Computed values

We ran LDA on oxygen-deficient m-Hf<sub>0.5</sub>Zr<sub>0.5</sub>O<sub>2</sub>, S.G. P21/c, 3.12% of the oxygen sublattice vacant without charge compensation (lattice-matched to the polar phase's (111) plane under +2% biaxial strain, own minimum-energy orientation, cation disorder from a single Hf<sub>16</sub>Zr<sub>16</sub>O<sub>62</sub> SQS) (remark: not checked against measurements) and found that its smallest of the three pseudocubic lattice parameters is 4.897 Å, its median of the three pseudocubic lattice parameters is 5.045 Å and its longest edge of the pseudocubic cell is 5.279 Å. We ran HSE06 on tetragonal (P42/nmc) ZrO2 with Mg on 3.12% of the cation sites and W on 3.12% of the cation sites (stress-free, one quasi-random Zr30MgWO64 cell) (remark: not checked against measurements; the tetragonal cell is distorted, and is tetragonal only on average) and found that its smallest of the three pseudocubic lattice parameters is 5.075 Å, its median of the three pseudocubic lattice parameters is 5.077 Å and its longest edge of the pseudocubic cell is 5.234 Å. When Ce-doped tetragonal Hf<sub>0.5</sub>Zr<sub>0.5</sub>O<sub>2</sub> (P42/nmc) with 6.25% of the cation sites substituted (lattice-matched to the polar phase's (111) plane under 0% biaxial strain, own minimum-energy orientation, cation disorder from a single Hf<sub>15</sub>Zr<sub>15</sub>Ce<sub>2</sub>O<sub>64</sub> SQS) is calculated with LDA (remark: not checked against measurements), the smallest of the three pseudocubic lattice parameters is 5.038 Å, the median of the three pseudocubic lattice parameters is 5.046 Å and the longest edge of the pseudocubic cell is 5.138 Å. We ran HSE06 on monoclinic (P21/c) HfO2 with Lu on 12.5% of the cation sites and Nb on 12.5% of the cation sites (stress-free, one quasi-random Hf24Lu4Nb4O64 cell) (remark: not checked against measurements) and found that its smallest of the three pseudocubic lattice parameters is 5.132 Å, its median of the three pseudocubic lattice parameters is 5.180 Å and its longest edge of the pseudocubic cell is 5.312 Å. We ran PBEsol on Ge-alloyed polar Pca2₁ ZrO<sub>2</sub> with Ge on 6.25% of cation sites (lattice-matched to the polar phase's (001) plane under -2% biaxial strain, own minimum-energy orientation, cation disorder from a single Zr<sub>30</sub>Ge<sub>2</sub>O<sub>64</sub> SQS) (remark: not checked against measurements) and found that its smallest of the three pseudocubic lattice parameters is 4.932 Å, its median of the three pseudocubic lattice parameters is 5.173 Å and its longest edge of the pseudocubic cell is 5.287 Å. We ran LDA on t-phase HfO<sub>2</sub> (P42/nmc) with 6.25% Gd (cation-site basis) and 1.56% compensating O vacancies (O-site basis) (lattice-matched to the polar phase's (001) plane under +3% biaxial strain, own minimum-energy orientation, cation disorder from a single Hf<sub>30</sub>Gd<sub>2</sub>O<sub>63</sub> SQS) (remark: not checked against measurements; the tetragonal cell is distorted, and is tetragonal only on average) and found that its smallest of the three pseudocubic lattice parameters is 5.005 Å, its median of the three pseudocubic lattice parameters is 5.145 Å and its longest edge of the pseudocubic cell is 5.355 Å. We ran r2SCAN+rVV10 on ZrO<sub>2</sub> in the monoclinic P21/c phase (in-plane lattice fixed to the polar phase's (001) plane at -1% biaxial strain, most stable orientation of this phase) (remark: not checked against measurements) and found that its smallest of the three pseudocubic lattice parameters is 5.010 Å, its median of the three pseudocubic lattice parameters is 5.218 Å and its longest edge of the pseudocubic cell is 5.313 Å. We ran PBEsol on non-polar orthorhombic (Pbcn) HfO2 with Y on 6.25% of the cation sites, Ti on 3.12% of the cation sites and compensating vacancies on 1.56% of the O sites (stress-free, one quasi-random Hf29Y2TiO63 cell) (remark: not checked against measurements) and found that its smallest of the three pseudocubic lattice parameters is 4.943 Å, its median of the three pseudocubic lattice parameters is 5.209 Å and its longest edge of the pseudocubic cell is 5.685 Å. We ran r²SCAN on In/Ta co-doped tetragonal ZrO<sub>2</sub> (P42/nmc) with 12.5% In and 12.5% Ta on the cation sites (fully relaxed Zr<sub>24</sub>In<sub>4</sub>Ta<sub>4</sub>O<sub>64</sub> supercell, one special quasi-random structure) (remark: not checked against measurements; the tetragonal cell has distorted in this method) and found that its smallest of the three pseudocubic lattice parameters is 5.085 Å, its median of the three pseudocubic lattice parameters is 5.102 Å and its longest edge of the pseudocubic cell is 5.314 Å. We ran r²SCAN on monoclinic P21/c Hf<sub>0.5</sub>Zr<sub>0.5</sub>O<sub>2</sub> with 18.8% cation-site Yb doping and 4.69% of O sites vacant for charge compensation (fully relaxed Hf<sub>13</sub>Zr<sub>13</sub>Yb<sub>6</sub>O<sub>61</sub> supercell, one special quasi-random structure) (remark: not checked against measurements; the monoclinic phase is strongly distorted) and found that its smallest of the three pseudocubic lattice parameters is 5.194 Å, its median of the three pseudocubic lattice parameters is 5.200 Å and its longest edge of the pseudocubic cell is 5.339 Å. We ran PBEsol on (La,Ti):HfO<sub>2</sub>, tetragonal P42/nmc, 12.5% La plus 6.25% Ti cation-site substitution with compensating vacancies on 3.12% of O sites (fully relaxed Hf<sub>26</sub>La<sub>4</sub>Ti<sub>2</sub>O<sub>62</sub> supercell, one special quasi-random structure) (remark: not checked against measurements; the tetragonal cell is distorted, and is tetragonal only on average) and found that its smallest of the three pseudocubic lattice parameters is 5.117 Å, its median of the three pseudocubic lattice parameters is 5.143 Å and its longest edge of the pseudocubic cell is 5.166 Å. When Mn-doped antipolar orthorhombic Pbca HfO<sub>2</sub> with 6.25% Mn on the cation sites and 3.12% charge-compensating O vacancies on the O sites (fully relaxed Hf<sub>30</sub>Mn<sub>2</sub>O<sub>62</sub> supercell, one special quasi-random structure) is calculated with LDA (remark: not checked against measurements), the smallest of the three pseudocubic lattice parameters is 4.939 Å, the median of the three pseudocubic lattice parameters is 5.022 Å and the longest edge of the pseudocubic cell is 5.170 Å. When polar orthorhombic (Pca21) ZrO2 with Gd on 6.25% of the cation sites and compensating vacancies on 1.56% of the O sites (clamped to the polar phase's (001) plane at -2% biaxial strain, in its own lowest orientation, one quasi-random Zr30Gd2O63 cell) is calculated with LDA (remark: not checked against measurements), the smallest of the three pseudocubic lattice parameters is 4.942 Å, the median of the three pseudocubic lattice parameters is 5.111 Å and the longest edge of the pseudocubic cell is 5.250 Å. When P21/c Hf<sub>0.5</sub>Zr<sub>0.5</sub>O<sub>2</sub> with 12.5% of the cations replaced by Ce (lattice-matched to the polar phase's (001) plane under +2% biaxial strain, own minimum-energy orientation, cation disorder from a single Hf<sub>14</sub>Zr<sub>14</sub>Ce<sub>4</sub>O<sub>64</sub> SQS) is calculated with r²SCAN (remark: not checked against measurements), the smallest of the three pseudocubic lattice parameters is 5.201 Å, the median of the three pseudocubic lattice parameters is 5.207 Å and the longest edge of the pseudocubic cell is 5.411 Å. When t-phase HfO<sub>2</sub> (P42/nmc) with 6.25% Y (cation-site basis) and 1.56% compensating O vacancies (O-site basis) (lattice-matched to the polar phase's (111) plane under +1% biaxial strain, own minimum-energy orientation, cation disorder from a single Hf<sub>30</sub>Y<sub>2</sub>O<sub>63</sub> SQS) is calculated with LDA (remark: not checked against measurements; the tetragonal cell is distorted, and is tetragonal only on average), the smallest of the three pseudocubic lattice parameters is 5.040 Å, the median of the three pseudocubic lattice parameters is 5.049 Å and the longest edge of the pseudocubic cell is 5.112 Å. We ran r2SCAN+rVV10 on Y/Ta co-substituted HfO<sub>2</sub> (monoclinic, P21/c) with cation fractions of 6.25% and 6.25%, respectively (lattice-matched to the polar phase's (001) plane under +2% biaxial strain, own minimum-energy orientation, cation disorder from a single Hf<sub>28</sub>Y<sub>2</sub>Ta<sub>2</sub>O<sub>64</sub> SQS) (remark: not checked against measurements) and found that its smallest of the three pseudocubic lattice parameters is 5.125 Å, its median of the three pseudocubic lattice parameters is 5.131 Å and its longest edge of the pseudocubic cell is 5.343 Å. When monoclinic (P21/c) Hf0.5Zr0.5O2 with N on 1.56% of the anion sites and F on 1.56% of the anion sites (stress-free, one quasi-random Hf16Zr16O62NF cell) is calculated with PBEsol (remark: not checked against measurements), the smallest of the three pseudocubic lattice parameters is 5.123 Å, the median of the three pseudocubic lattice parameters is 5.189 Å and the longest edge of the pseudocubic cell is 5.294 Å. We ran r2SCAN+rVV10 on t-phase Hf<sub>0.5</sub>Zr<sub>0.5</sub>O<sub>2</sub> (P42/nmc) with 18.8% Sb (cation-site basis) and 4.69% compensating O vacancies (O-site basis) (fully relaxed Hf<sub>13</sub>Zr<sub>13</sub>Sb<sub>6</sub>O<sub>61</sub> supercell, one special quasi-random structure) (remark: not checked against measurements; the tetragonal cell is distorted, and is tetragonal only on average) and found that its smallest of the three pseudocubic lattice parameters is 5.130 Å, its median of the three pseudocubic lattice parameters is 5.163 Å and its longest edge of the pseudocubic cell is 5.176 Å. We ran r²SCAN on La/Ta co-substituted HfO<sub>2</sub> (monoclinic, P21/c) with cation fractions of 6.25% and 6.25%, respectively (lattice-matched to the polar phase's (001) plane under -2% biaxial strain, own minimum-energy orientation, cation disorder from a single Hf<sub>28</sub>La<sub>2</sub>Ta<sub>2</sub>O<sub>64</sub> SQS) (remark: not checked against measurements) and found that its smallest of the three pseudocubic lattice parameters is 4.968 Å, its median of the three pseudocubic lattice parameters is 5.168 Å and its longest edge of the pseudocubic cell is 5.418 Å. We ran r²SCAN on Co-doped antipolar orthorhombic Pbca Hf<sub>0.5</sub>Zr<sub>0.5</sub>O<sub>2</sub> with 9.38% Co on the cation sites and 4.69% charge-compensating O vacancies on the O sites (fully relaxed Zr<sub>15</sub>Hf<sub>14</sub>Co<sub>3</sub>O<sub>61</sub> supercell, one special quasi-random structure) (remark: not checked against measurements) and found that its smallest of the three pseudocubic lattice parameters is 5.041 Å, its median of the three pseudocubic lattice parameters is 5.115 Å and its longest edge of the pseudocubic cell is 5.199 Å. When Ti-doped tetragonal ZrO<sub>2</sub> (P42/nmc) with 6.25% of the cation sites substituted (lattice-matched to the polar phase's (111) plane under +2% biaxial strain, own minimum-energy orientation, cation disorder from a single Zr<sub>30</sub>Ti<sub>2</sub>O<sub>64</sub> SQS) is calculated with LDA (remark: not checked against measurements), the smallest of the three pseudocubic lattice parameters is 5.037 Å, the median of the three pseudocubic lattice parameters is 5.057 Å and the longest edge of the pseudocubic cell is 5.172 Å. When monoclinic (P21/c) Hf0.5Zr0.5O2 with Ge on 6.25% of the cation sites (clamped to the polar phase's (111) plane at +3% biaxial strain, in its own lowest orientation, one quasi-random Hf15Zr15Ge2O64 cell) is calculated with PBEsol (remark: not checked against measurements), the smallest of the three pseudocubic lattice parameters is 4.966 Å, the median of the three pseudocubic lattice parameters is 5.164 Å and the longest edge of the pseudocubic cell is 5.302 Å. We ran r²SCAN on monoclinic (P21/c) ZrO2 with Y on 12.5% of the cation sites and Nb on 12.5% of the cation sites (stress-free, one quasi-random Zr24Y4Nb4O64 cell) (remark: not checked against measurements) and found that its smallest of the three pseudocubic lattice parameters is 5.164 Å, its median of the three pseudocubic lattice parameters is 5.236 Å and its longest edge of the pseudocubic cell is 5.346 Å. We ran HSE06 on tetragonal (P42/nmc) HfO2 with N on 6.25% of the anion sites and compensating vacancies on 3.12% of the O sites (stress-free, Hf32O58N4 cell) (remark: not checked against measurements; the tetragonal cell is distorted, and is tetragonal only on average) and found that its smallest of the three pseudocubic lattice parameters is 5.071 Å, its median of the three pseudocubic lattice parameters is 5.093 Å and its longest edge of the pseudocubic cell is 5.148 Å.